First-principles data

Within SevenNet-l3i5 (machine-learned potential), RuCo$_2$TiSi$_8$ (P4/mmm, tetragonal) is found to have a G$_H$ of 33.81 GPa, a polycrystalline Young's modulus (Hill) of 94.05 GPa, an elastic modulus C$_{11}$ of 203.7 GPa, an elastic modulus C$_{12}$ of 92.01 GPa, an elastic modulus C$_{13}$ of 126.1 GPa and an elastic modulus C$_{33}$ of 199.6 GPa.
Within PBE0, MgScS$_2$I (I-4m2, tetragonal) (+1.5% biaxial strain in the (001) plane, other dimensions held) is found to have a theoretical band gap E$_g$ of 3.80 eV.
CuFeSe$_2$ (P-42m, tetragonal) was studied in PET-OMat-S (machine-learned potential) (remark: not the ground state), where its formation energy per atom equals -0.13 eV/atom.
Within DFT-LDA, GaScBN$_3$ (P3m1, trigonal) (on the lattice of GaAlBN3) (remark: doubtful) is found to have a harmonic average of the effective mass of holes over crystal directions of 1.082 m_e.